Computed values

LAK on r²SCAN geometries predicts that a Ga atom (neighbours O at 1.83, 1.84, 1.89 and 1.92 Å; nearest metal In at 3.09 Å; 4.25 Å from the defect) at an O vacancy with one H 4.1 Å away (charge 0; as H on metal; the missing O was bonded to 1 In and 2 Ga; the metals nearest to the vacant site are In at 1.7 Å, Ga at 2.3 Å, Zn at 2.3 Å, Zn at 3.8 Å and Ga at 3.8 Å) in InGaZnO4 (amorphous, low density, 4.75 g/cm³) (remark: a learned potential made the glass; this form is never the stable one in HSE06) has a net s spin on the atom (in its PAW sphere) of 0.002 electrons, a net p spin on the atom (in its PAW sphere) of 0.004 electrons and a net d spin on the atom (in its PAW sphere) of 0.001 electrons.